First-principles data

linear response in PBEsol predicts that trigonal LiCaCu₂As₂ (space group P-3m1) has a total EPC strength of 0.30.
linear response in PBEsol gives cubic MgNiPdSn (space group F-43m) a total EPC strength of 0.43.
linear response in PBEsol predicts that SrPtSb-type BaPtAs has a total EPC strength of 0.97.
linear response in PBEsol predicts that cubic LuTaW₄ (space group F-43m) has a total EPC strength of 0.20.
linear response in r²SCAN gives ZrTiAs (space group I4/mmm) a total EPC strength of 0.21.
linear response in PBEsol predicts that tetragonal Na₃Ra₅Pt (space group I4mm) has a total EPC strength of 0.20.
linear response in PBEsol predicts that Ba2Rh3PdH (space group R3m) has a total EPC strength of 0.38.
linear response in r²SCAN predicts that cubic Li₂RhIn (space group F-43m) has a total EPC strength of 0.27.
linear response in PBEsol predicts that tetragonal SrNiN (space group P4₂/mmc) has a total EPC strength of 0.07.
linear response in PBEsol gives cubic PdCdSb (space group F-43m) a total EPC strength of 0.36.
linear response in r²SCAN predicts that orthorhombic Li₃Pd₂H₅ (space group Immm) has a total EPC strength of 0.67.
linear response in PBEsol gives hexagonal BaAlSn (space group P-6m2) a total EPC strength of 0.80.
linear response in PBEsol predicts that SrBiSb (space group P21/m) has a total EPC strength of 0.54.
linear response in PBEsol predicts that tetragonal Hf₂ZnH₂ (space group I4/mmm) has a total EPC strength of 0.32.
linear response in PBEsol predicts that cubic ThMg₂ (space group Fd-3m) has a total EPC strength of 0.62.
linear response in PBEsol gives orthorhombic YScB₄ (space group Pmmm) a total EPC strength of 0.35.
linear response in PBEsol predicts that tetragonal HfSb₂ (hafnium diantimonide) (space group I4/mcm) has a total EPC strength of 0.15.
linear response in PBEsol gives hexagonal ordered BaAuGe₀.₅Si₀.₅ (space group P-6m2) a total EPC strength of 0.92.
linear response in r²SCAN predicts that tetragonal CaPdH₂ (space group P4/mmm) has a total EPC strength of 0.40.
linear response in PBEsol predicts that TiBeB (space group P63/mmc) has a total EPC strength of 0.24.
linear response in PBEsol gives L21 Cu₂ZnAl a total EPC strength of 0.27.
linear response in r²SCAN gives tetragonal Hf₂Cu (space group I4/mcm) a total EPC strength of 1.26.
linear response in PBEsol gives CuTiS2 (space group P63mc) a total EPC strength of 0.71.
linear response in PBEsol predicts that orthorhombic BaSr₂ (space group Immm) has a total EPC strength of 0.11.
linear response in PBEsol gives cubic AuPbBi (space group F-43m) a total EPC strength of 0.48.
linear response in PBEsol gives CaPdAlSi (space group Cmcm) a total EPC strength of 0.47.
linear response in PBEsol gives tetragonal RaBaSb (space group I4/mmm) a total EPC strength of 0.59.
linear response in PBEsol gives orthorhombic NaSrAu₄ (space group Imm2) a total EPC strength of 0.26.
linear response in PBEsol predicts that tetragonal YScIr₂ (space group P4/mmm) has a total EPC strength of 0.08.
linear response in PBEsol predicts that Li3ZrP2 (space group P-3m1) has a total EPC strength of 0.48.
linear response in PBEsol predicts that cubic LaMg₂Al (space group F-43m) has a total EPC strength of 0.22.
linear response in PBEsol predicts that tetragonal CuTlInGa₃ (space group P4/nmm) has a total EPC strength of 0.78.